Simulation summary

crystal, case, functional, remark, core-level Si 2p3/2 binding-energy shift (relative to Si bonded to H and 3 N in gaseous SiH(NMe2)3) [eV]
amorphous SiO2 with 4.1 OH per nm², "Si atom (in C2H8NOSi; bonded to H, O and N, and to O of the surface) of the adsorbed product of the step O-SiH(NMe2)2* + H2O → O-SiH(NMe2)(OH)* + HNMe2 (earlier: SiH(NMe2)3 binds at O-H and loses NMe2 as HNMe2), coverage 0.69 per nm²", PBEsol ΔSCF on r2SCAN+rVV10 geometries, "not checked against measurements; one small patch, and a learned potential made the glass; the surface is metastable, as it has a lower form; the product may have lower forms", 1.27